Computed values

Within DD-r2SCANH with spin-orbit coupling, Cu2ZnSiS4 (Pmn21) is found to have a computed electronic band gap of 2.9 eV. In experiments on it, the band gap is 3.04 eV (orthorhombic, wurtzite-derived). Within r2SCAN, Cd₃AsAt₃ (Amm2) is found to have a computed electronic band gap of 0.9 eV.